DFT results

Within transition-state theory on rev-vdW-DF2//r2SCAN+rVV10, the reaction O-Fe(C5H5)* + H2O → O-Fe(OH)* + CpH (co-reactant's ligand exchange; following O-H* + FeCp2 → O-Fe(C5H5)* + CpH; the grafted Fe is bonded to one O and one OH of the surface) on α-cristobalite SiO2(101) with 4.9 Q3 silanols (single Si-OH) per nm² (1.63 nm² surface cell) (remark: r2SCAN+rVV10 missed its lab check on barriers; the products lie above the transition state) is found to have a log rate (base 10, s⁻¹ per free site) with the gas at 1 Torr as the initial state, at 100 °C of 4.4, a log rate (base 10, s⁻¹ per free site) with the gas at 1 Torr as the initial state, at 200 °C of 3.9, a log rate (base 10, s⁻¹ per free site) with the gas at 1 Torr as the initial state, at 300 °C of 3.6, a log rate (base 10, s⁻¹ per free site) with the gas at 1 Torr as the initial state, at 400 °C of 3.4, a lg(k/s⁻¹), intermediate → TS, at 100 °C of 4.1 and a lg(k/s⁻¹), intermediate → TS, at 200 °C of 5.9.